DFT results

With r2SCAN, we obtain for monoclinic NaErPO$_4$F in C2/m, #12 a bulk over shear modulus of 2.15, a longitudinal sound speed of 6.06 km/s, a transverse sound speed of 3.25 km/s, a mean sound speed of 3.63 km/s, a Debye temperature of 475 K and a minimum lattice thermal conductivity of 1.4 W/(m K).
With r2SCAN+rVV10, we obtain for monoclinic PaLi$_2$Cs$_2$Se$_4$ in C2/m, #12 a bulk over shear modulus of 1.75, a longitudinal sound speed of 3.26 km/s, a transverse sound speed of 1.86 km/s, a mean sound speed of 2.06 km/s, a Debye temperature of 199 K and a minimum lattice thermal conductivity of 0.41 W/(m K).